Simulation summary

With LDA on rescaled PBEsol geometries, we obtain for the step edge parallel to [1̄21̄0] between (101̄0) terraces of Ru (P6₃/mmc, No. 194) (vicinal surface: (303̄1), unreconstructed, step height: one layer, terrace width: 12.7 Å, terrace termination: short d12, edge termination: 2nd lowest PBEsol energy, min. CN: 6 (Ru)) (remark: such dipoles came out smaller than the few measured ones) an electric dipole moment of one repeat length of step (positive for work function change ΔΦ < 0) of 0.281 D.
Calculations on the {100}-microfaceted close-packed step (A step) on the (111) surface of CoSi₂ (structure: fluorite (C1), reconstruction: none, terrace termination: full Si-Co-Si layer, step height: one layer, vicinal surface: (335), terrace width: 11.9 Å, edge termination: third lowest in PBEsol energy at mid-range μ, least coordinated atom: Co (CN 4), Si deficiency relative to bulk and terraces: 1 per period) with r²SCAN+rVV10 on rescaled PBEsol geometries (remark: such dipoles came out smaller than the few measured ones) yield an electric dipole moment of one repeat length of step (positive for work function change ΔΦ < 0) of 0.667 D.